Simulation summary

With PET-OMat-S (machine-learned potential), we obtain for a neutral Nb vacancy (next to 4 C and 2 N) in TiNb3C2N2 (I4/mmm) (32-atom cell, from the pure elements) a formation energy of 3.14 eV.
With optB88-vdW, we obtain for neutral V_Te in barium monotelluride (Pm-3m, No. 221) (32-atom cell, Ba-rich growth conditions) a formation energy of 0.11 eV.